First-principles data

Compound  Symmetry  Case  experimental value  Theory  Remark  Surface formation energy [J/m2]
MoC (10-10) surface  No. 194  d_slab = 10.1 Å  -  rVV10  doubtful: it includes the strain energy of another functional's geometry  2.44
Ca2PtZn (010) surface  No. 38  d_slab = 6.3 Å  -  DFT-PBE  -  0.73
NbAs (100) surface  No. 109  d_slab = 6.9 Å  -  DFT (r2SCAN)  doubtful: it includes the strain energy of another functional's geometry  2.31
Nb2CN  P4/mmm  (110) surface, 4.4 Å film  -  PET-OMAD-S (machine-learned potential)  -  1.32
Ge2BiSbTe5 (010) surface  No. 8  d_slab = 9.1 Å  -  SevenNet-l3i5 (machine-learned potential)  -  0.12
InBP2 (11-20) surface  No. 160  d_slab = 3.6 Å  -  DFT (r2SCAN)  -  0.18
rutile HfO2 (001) surface  -  d_slab = 8.0 Å  -  vdW-DF-C09  doubtful: it includes the strain energy of another functional's geometry  2.41
B1 NaBr (110) surface  -  d_slab = 16.7 Å  NaBr (Fm-3m): surface energy 0.178 J/m² ((001) face, extrapolated to 0 K, cleavage or contact angle)  DFT (r2SCAN)  doubtful: it includes the strain energy of another functional's geometry  0.32
WTiO4 (100) surface  No. 44  d_slab = 8.0 Å  -  PET-OMat-S (machine-learned potential)  -  0.50
Cu3Ti-type Cu3Sn (100) surface  -  d_slab = 8.5 Å  -  r2SCAN+rVV10  doubtful: it includes the strain energy of another functional's geometry  1.22
ZrPtSi2 (100) surface  No. 31  d_slab = 12.3 Å  -  DFT-PBE  -  1.12
NaLaO2  I41/amd  (001) surface, 11.4 Å film  -  DFT-PBE  -  0.49
TaVRu2 (110) surface  No. 123  d_slab = 4.1 Å  -  DFT-PBEsol  -  2.84
o-ZrRuP (010) surface  -  d_slab = 5.8 Å  -  DFT (r2SCAN)  doubtful: it includes the strain energy of another functional's geometry  2.38
Al2BAs3 (11-20) surface  No. 156  d_slab = 3.8 Å  -  PW91  doubtful: it includes the strain energy of another functional's geometry  0.47
zinc-blende InP  F-43m  (110) surface, 6.3 Å film  surface energy 0.86 J/m² (single crystal, (110) face, indentation bend fracture)  DFT-PBE  -  0.62
SrLaCuO4  I4mm  (100) surface, 3.8 Å film  -  DFT (LDA)  -  1.12
Al2Cu (10-10) surface  No. 164  d_slab = 7.4 Å  -  DFT-PBEsol  -  1.17
NiCu2 (100) surface  No. 71  d_slab = 6.2 Å  -  DFT-PBEsol  -  2.21
InGaN2 (11-20) surface  No. 156  d_slab = 6.6 Å  -  DFT (LDA)  -  1.58
In2PAs (11-20) surface  No. 156  d_slab = 6.3 Å  -  BLYP  doubtful: it includes the strain energy of another functional's geometry  0.33
Ba2CaMoO6 (110) surface  No. 225  d_slab = 11.8 Å  -  DFT-PBE  doubtful: it includes the strain energy of another functional's geometry  0.81
CoWP (001) surface  No. 62  d_slab = 10.0 Å  -  PET-OMAD-S (machine-learned potential)  -  2.61
IrCu (110) surface  No. 123  d_slab = 7.5 Å  -  MACE-MPA-0 (machine-learned potential)  -  1.88
Mg2BeCd2Te5 (11-20) surface  No. 160  d_slab = 9.0 Å  -  PET-OMat-S (machine-learned potential)  -  0.19
AgAlS2 (11-20) surface  No. 156  d_slab = 5.2 Å  -  DFT (r2SCAN)  doubtful: it includes the strain energy of another functional's geometry  0.63
AuTl2 (101) surface  No. 140  d_slab = 6.7 Å  -  DFT-PBE  doubtful: it includes the strain energy of another functional's geometry  0.42
AlBN2 (11-20) surface  No. 156  d_slab = 10.0 Å  -  WC  doubtful: it includes the strain energy of another functional's geometry  1.10
SrCaPt2Cd (010) surface  No. 44  d_slab = 8.8 Å  -  DFT-PBE  doubtful: it includes the strain energy of another functional's geometry  0.83
TaMoC2 (11-20) surface  No. 187  d_slab = 7.3 Å  -  SevenNet-l3i5 (machine-learned potential)  -  2.93
PbSnSeTe (11-20) surface  No. 160  d_slab = 4.4 Å  -  DFT-PBEsol  -  0.26
Na2MnN2 (11-20) surface  No. 164  d_slab = 5.9 Å  -  PET-OMat-S (machine-learned potential)  -  -0.05